DFT results

crystal, space group, system, measured, functional, remark, result
NiCu2Ir2, R-3m, -, -, r2SCAN, -, lowest optical phonon at the zone centre (negative if imaginary) 68.64 cm⁻¹
Ag2CdVTe4, I-42m, -, -, HISS, doubtful: it relaxed to a cell whose proportions differ from the given one's by over 8%, volume 32.2 Å³/atom
MgSi, Pnma, -, -, r2SCAN, -, lattice constant a 8.062 Å; lattice constant b 3.605 Å; lattice constant c 5.195 Å; density 2.304 g/cm³; mean distance to the nearest neighbour 2.540 Å
MoTaN2, Cmc21, -, -, PBEsol, without LO-TO splitting, highest zone-center phonon 606 cm-1
Mg3BN3 (magnesium boron nitride), P4/mmm, -, -, vdW-DF-cx, -, shear modulus (Hill average) 51.65 GPa; Young's modulus (Hill average) 135.3 GPa; elastic constant C11 279.0 GPa; elastic constant C12 20.91 GPa; elastic constant C13 49.98 GPa
ordered Mg0.4Cd0.2Zn0.4Te, I-4m2, -, -, HSEsol, -, elastic Debye temperature 197.5 K
β-bismuth tetratitanate, -, -1% uniaxial strain along [010], "unstrained Bi2Ti4O11 (monoclinic, C2/c): optical gap 3.24 eV (powder, UV-Vis diffuse reflectance)", HSE06, -, calculated band gap 3.60 eV
In2Ga3N2As3, Imm2, -, -, PBEsol, -, shear modulus (Hill average) 32.30 GPa; Young's modulus (Hill average) 86.23 GPa; Poisson's ratio (Hill average) 0.335; Vickers hardness (empirical estimate) 4.878 GPa; longitudinal speed of sound in a polycrystal 4.684 km/s; transverse speed of sound in a polycrystal 2.334 km/s